{"formula": "HfZrO4", "sg": "Pc", "case": "Al on Hf's site next to Ti on Hf's site, polar orthorhombic phase, Hf and Zr in alternate (001) planes, charge 0, spin 1/2, about C1 symmetry, nucleus: Zr with 7 O at 2.01 to 2.28 Å, 2.25 Å from the atom with the most spin", "xc": "r²SCAN on HSE06 geometries", "remark": "a lower, rearranged state exists", "quadrupolar coupling constant of ⁹¹Zr [MHz]": -34.4, "Voronoi spin population of the atom [electrons]": -0.008}
{"formula": "monoclinic O2Zr", "sg": "P21/c", "case": "H-Mg pair (H(i)–Mg(Zr)), charge 0, spin 1/2, about C1 symmetry, nucleus: Zr with 7 O at 2.08 to 2.19 Å, 2.08 Å from the atom with the most spin", "xc": "r²SCAN on HSE06 geometries", "remark": "this charge is never the stable one", "quadrupolar coupling constant of ⁹¹Zr [MHz]": -36.3, "Voronoi spin population of the atom [electrons]": -0.019}